Calculated properties

At the PBE+D3(BJ) level, rhombohedral PbGeAs$_{2}$ in #160 shows a ρ$_{calc}$ of 5.946 g/cm3, an average nearest-neighbour interatomic distance of 2.528 Å, a unit-cell edge length a of 3.978 Å, a lattice constant c of 26.27 Å and a mean distance d$_{avg}$ of the 4 nearest atoms from the Ge site of 2.507 Å. According to PBEsol, monoclinic ordered Ga$_{0.25}$Al$_{0.75}$N in #12 has an average volume per atom of 10.1 Å³/atom. According to r²SCAN, cubic HfCd$_{2}$ in #227 has a Voigt-Reuss-Hill Poisson ratio ν$_{VRH}$ of 0.285, a longitudinal acoustic velocity (polycrystalline average) of 3.983 km/s, a transverse wave speed c$_{T}$ in a polycrystalline solid of 2.184 km/s and a Debye temperature from elastic wave velocities of 264.5 K. At the PBEsol level, rhombohedral CoZnO$_{2}$ in #166 (started as R-3m) shows a ΔH$_{f}$ of -0.94 eV per atom. At the PBE level, monoclinic Co$_{2}$AgAl$_{3}$ in #8 (at 4.5 GPa) shows an average volume per atom of 13.2 Å³/atom. At the LDA level, GaScO3 in R3c (on the lattice of GaAlO3) (remark: doubtful) shows an electron band mass of 2.34 mₑ. According to PET-OMat-S (machine-learned potential), HgSiNP in P3m1 (-1.5% uniaxial strain along [11-20]) has a lowest zone-center optical phonon frequency (negative if imaginary) of 66.48 cm^-1. At the WC level, orthorhombic CoWP in #62 (-1.5% biaxial strain in the (001) plane) shows a DOS within ~0.4 eV of E$_{F}$ of 0.634 states/eV per atom, an E(ε) − E(0) of 8.245 meV per atom and a mean in-plane stress σ$_{∥}$ (positive = tensile) of -7.428 GPa. According to PBEsol, monoclinic ordered W$_{0.5}$Mo$_{0.5}$O$_{3}$ in #4 (remark: doubtful) has an orientationally averaged effective hole mass (harmonic average) of 1.653 mₑ. According to SevenNet-l3i5 (machine-learned potential), cubic MnCoAgSn in #216 (+1.6% uniaxial strain along [111]) has an average volume per atom of 16.2 Å³/atom. According to PBEsol, rhombohedral YAgOSe in #160 (at 16 GPa) has an average volume per atom of 15.6 Å³/atom. At the SevenNet-l3i5 (machine-learned potential) level, tetragonal Cs$_{2}$AuBr$_{4}$ in #139 shows an average volume per atom of 39.6 Å³/atom. At the vdW-DF-C09 level, tetragonal CrMoS$_{6}$ in #123 (at 4 GPa) (remark: doubtful) shows a DOS within ~0.2 eV of E$_{F}$ of 0.958 states/eV per atom. At the rev-vdW-DF2 level, hexagonal ScBN$_{2}$ in #187 shows an average volume per atom of 14.2 Å³/atom. According to rigid-ion Morse (force field), monoclinic ordered Mg$_{0.5}$Zn$_{0.5}$SiO$_{3}$ in #15 has an average volume per atom of 11.1 Å³/atom. According to PBE, rhombohedral GeSi$_{3}$C$_{3}$Sn in #160 has a computed electronic band gap of 0.00 eV.